Calculated properties

formula & system & functional & remark & thickness above which it is more stable than the β (C2/m) phase (at that phase's density) [nm] \\
\hline
free film of α (corundum, R-3c) Ga2O3 & Δμ(H2O) of -1.0 eV w.r.t. an isolated water molecule at 0 K, bulk and surface contributions only & r2SCAN+rVV10 & this method missed its lab check; probably wrong, as the bulk phases come out in the wrong order & 99 \\